First-principles data

| Crystal | Symmetry | Case | Method | Remark | Isotropic hyperfine parameter a for ²⁷Al [MHz] | ²⁷Al dipolar hyperfine coupling b (A_∥ = a_iso + 2b) [MHz] |
|---|---|---|---|---|---|---|
| θ-Al2O3 | C2/m | F on O's site next to Hf on Al's site, charge -1, spin 1/2, on the O site with 3 Al at a mean 1.83 Å and the Al site with 6 O at a mean 1.93 Å, about C1 symmetry, nucleus: Al with 6 O at 1.85 to 1.98 Å, 3.15 Å from the atom with the most spin | r²SCAN on HSE06 geometries | the isotropic part lacks core polarization | 30.5 | 1.15 |
| wurtzite aluminum nitride | - | defect pair of a Ca-on-Al substitution and a C-on-N substitution, charge -1, spin 1/2, about C3v symmetry, nucleus: Al with 4 N at 1.87 to 1.89 Å, 4.16 Å from the atom with the most spin, mean of 6 alike | r²SCAN on HSE06 geometries | the isotropic part lacks core polarization | 1.21 | 0.51 |